Calculations on InGaAl2N4 (P-42m) (+1% biaxial strain in the (001) plane) with DFT-HSE06 yield a calculated lowest direct bandgap of 3.099 eV.
Calculations on CaGa3Al (I4mm) with DFT-r2SCAN yield a heat of formation of -0.37 eV atom⁻¹.
With DFT-r2SCAN, we obtain for rhombohedral TiNb4 (R-3m) a V/N of 17.8 Å^3/atom.
Calculations on Sr2ZnSeO6 (Fm-3m) with DFT-r2SCAN yield a highest Γ-point phonon frequency of the simulation cell of 731.5 cm-1.